Simulation summary

Within DFT (PBEsol), monoclinic Cu2HfS3 (space group P2_1/m, no. 11) is found to have a lowest optical phonon at the zone centre (negative if imaginary) of 54.60 cm⁻¹, a mean lattice thermal conductivity at 300 K of 1.566 W/(m K) and a mean lattice thermal conductivity at 300 K with a single isotope of each element of 1.570 W/(m K).